Simulation summary

Crystal, Symmetry, System, Functional, Remark, Overall ΔE per removed atom [eV]
ZnCl2 (bulk), Pna21, etch reaction ZnCl2(s) + HI(g) → ZnClI(g) + HCl(g), RPBE//r²SCAN+rVV10, only r2SCAN+rVV10 has a lab check's verdict, 0.18
(-111) surface of β-ZrF4, -, "reaction Zr* + 4 F* + 3 Si(CH3)3(OCH3)(g) → Zr vacancy + ZrF(OCH3)3(g) + 3 SiF(CH3)3(g) at a top Zr atom (originally bonded to 6 F), lateral cell area of 1.80 nm²", ωB97M-V//r²SCAN+rVV10, r2SCAN+rVV10 missed its lab check on which materials etch, 2.48
hexacoordinate site on the (100) face of ScF3, -, "reaction Sc* + 3 F* + Ga(NMe2)3(g) → Sc vacancy + ScF2(NMe2)(g) + GaF(NMe2)2(g) at a top Sc atom (originally bonded to 6 F), lateral cell area of 1.62 nm²", RPBE//r²SCAN+rVV10, r2SCAN+rVV10 missed its lab check on which materials etch; includes a rearrangement of the surface; the vacancy's form may be peculiar to r2SCAN+rVV10, 4.51
unpassivated NiO(100) surface, -, "reaction Ni* + 2 HCl(g) + 2 pyridine(g) → Ni vacancy holding 2 H + NiCl2(py)2(g) (py = pyridine) at a top Ni atom (originally bonded to 5 O), lateral cell area of 1.38 nm²", HSE06-D3(BJ)//r²SCAN+rVV10, not checked against measurements; a structure isn't fully relaxed; another spin state is close in energy, -1.92
bulk SnF4, I4/mmm, etch reaction SnF4(s) + 3 HNMe2(g) → SnF(NMe2)3(g) + 3 HF(g), r²SCAN+rVV10, -, 3.70
(10-10) surface of LaCl3, -, "reaction La* + 3 Cl* + 3 C2H6(g) → La vacancy + La(C2H5)3(g) + 3 HCl(g) at a top La atom (originally bonded to 8 Cl), lateral cell area of 1.96 nm²", ωB97M-V//r²SCAN+rVV10, r2SCAN+rVV10 missed its lab check on which materials etch, 13.66
α-PdCl2(110) surface, -, "reaction Pd* + 2 Cl* + HBr(g) → Pd vacancy + PdClBr(g) + HCl(g) at a top Pd atom (originally bonded to 4 Cl), lateral cell area of 1.55 nm²", r²SCAN+rVV10, this method missed its lab check on which materials etch; another spin state is close in energy, 4.96
fivefold-coordinated site on GaF3(01-12), -, "reaction Ga* + 3 F* + 2 Hdmae(g) → Ga vacancy + GaF(dmae)2(g) + 2 HF(g) (dmae = 2-dimethylaminoethoxide) at a top Ga atom (originally bonded to 5 F), lateral cell area of 2.01 nm²", ωB97M-V//r²SCAN+rVV10, r2SCAN+rVV10 missed its lab check on which materials etch, 3.13
amorphous ZrF4 (a-ZrF4), -, "reaction Zr* + 4 F* + 3 SiH4(g) → Zr vacancy + ZrH3F(g) + 3 SiH3F(g) at a top Zr atom (originally bonded to 6 F), lateral cell area of 1.39 nm²", rev-vdW-DF2//r²SCAN+rVV10, r2SCAN+rVV10 missed its lab check on which materials etch; one site of one small amorphous model, 6.09
"fluorinated monoclinic HfO2(-111), with 18.3 F per nm²", -, "reaction Hf* + 4 F* + PMe3(g) → Hf vacancy + HfF4(PMe3)(g) at a top Hf atom (originally bonded to 6 F; already out on the surface, 6.3 Å from its lattice site), in a rebuilt form of the surface, 1.31 nm² cell", rev-vdW-DF2//r²SCAN+rVV10, "not checked against measurements; the surface has many rebuilt forms, and lower ones may exist; the surface is metastable, as it has a lower form", 1.17